Computed values

[DFT-PBEsol] LaNpAu₄Ge₄ (space group Cmmm): mean La–neighbor distance (16 nearest neighbors) = 3.343 angstrom
[DFT-PBEsol] LaThPt₄Si₄ (space group Cmmm): mean La–neighbor distance (16 nearest neighbors) = 3.243 angstrom